Simulation summary

Sc$_{4}$BSe$_{3}$ (space group R$\bar{3}$m) by r2SCAN meta-GGA → mean atomic volume 19 Å³/atom
Ba$_{5}$Sb$_{3}$ (space group P6$_{3}$/mcm) by r2SCAN meta-GGA → mass per unit volume 5.03 g/cm^3, E$_{compound}$ − E$_{competing}$ phases -33 meV per atom, cohesive energy E$_{c}$ 3.48 eV per atom [measured: density 5.25 g/cm³ (Mn5Si3 type, X-ray diffraction)]
PbNi2F6 (space group P-31m) by r²SCAN+U → G 27 GPa, Young's modulus of elasticity 73 GPa
Ga$_{7}$BiAg$_{16}$B$_{8}$S$_{32}$ (space group I$\bar{4}$) by r²SCANh → calculated band-gap energy (incl. SOC) 1.85 eV, mass per unit volume 4.80 g/cm^3, E$_{compound}$ − E$_{competing}$ phases 41 meV per atom
Ag$_{2}$BaSiTe$_{4}$(010) surface (space group I222) by r2SCAN meta-GGA → surface formation energy 0.2 J m-2
Pb8Zr5Ti3O24 (space group Pm), neutral O vacancy, O-rich by r2SCAN meta-GGA → E$_{form}$ 4.7 eV
SrRhO3 (space group I4/mcm) by r2SCAN meta-GGA → mean atomic volume 12 Å³/atom
Ga$_{2}$CuAgO$_{4}$ (space group P$\bar{6}$m2) by r²SCAN+rVV10 → ΔE$_{f}$ -1.5 eV per atom